* BAlN<sub>2</sub> (space group P-4m2): GW (G0W0@PBE) theoretical lowest direct band-gap energy E<sub>dir</sub> 4.476 eV
* In2Sn2O7 (space group Fd-3m), at 6 GPa: DFT (PBE) theoretical lowest direct band-gap energy E<sub>dir</sub> 0.760 eV
* AlBPSb (space group R3m): HSE06@PBE theoretical lowest direct band-gap energy E<sub>dir</sub> 2.113 eV
* AlGa<sub>3</sub>As<sub>4</sub> (space group Amm2), -4.5% axial strain along [001] at fixed cross-section: HSE06@PBE theoretical lowest direct band-gap energy E<sub>dir</sub> 1.280 eV [lab value: Ga0.75Al0.25As (alloy, F-43m): band gap 1.81 eV (film, 300 K, direct, reflectivity)]